When the (100) surface of MgZrAg (P4/nmm) (11.5 Å film) is calculated with optB88-vdW, the work function Φ is 3.08 eV.